crystal  space group  method  magnetic moment per atom [μ_B/atom]
BSiY  P-6m2  r2SCAN  0.0
CsSbS2  P21/c  r2SCAN+rVV10  0.0